Calculated properties

| compound | space group | case | functional | index of refraction n(λ → ∞) at the independent-particle level | static birefringence Δn (IPA) |
|---|---|---|---|---|---|
| Ge4TeS3 | No. 2 | gap: HSE06, wavelength: 589, thickness: 500 | r²SCAN+rVV10 with independent particles and HSE06's gap, at long wavelengths | 3.591 | 0.174 |